PBEsol+D3(BJ) run on ordered Ga₀.₂Al₀.₈N (I-4) (remark: doubtful) finished: hole mass (harmonic mean over directions) = 0.643 m_e
r²SCAN run on BaCdBiF (P4/nmm) finished: hole mass (harmonic mean over directions) = 0.281 m_e